At the PBEsol level, the (10-11) surface of Nb6Cu7 (space group R-3m) (film 8.4 angstroms in thickness) shows a computed band gap of 0.0 eV.
At the r2SCAN level, In substituting for Si in Sc3SiC (space group Pm-3m) (1 in 7) shows a substitution energy of -0.2 eV.
At the r2SCAN+SOC level, the V_{Y}[0] defect in Mg3Y3PtGa2 (space group P31m) (27-atom simulation cell) shows a density of states within about 0.4 eV of the Fermi level of 0.710 states/eV per atom.
According to r2SCAN, Ti3Ir2Zn3 (space group P-62m) has a volume of 16 Å³ per atom.
According to r2SCAN, the (1 0 0) surface of Sr2Cu2ZnO2S2 (space group I4/mmm) (film 4.0 angstroms in thickness) has an electron affinity of 1.6 eV.
According to HSEsol, the (110) surface of MgIr8 (space group I4/mmm) (11.5 Å film) has a computed band gap of 0.0 eV.
According to HSE06, Hf2TiPt2NiAl3 (space group Amm2) has a computed band gap of 0.0 eV.
According to PBEsol, Ti4SiGeW2C8 (space group Cm) has a formation energy of 0.1 eV per atom.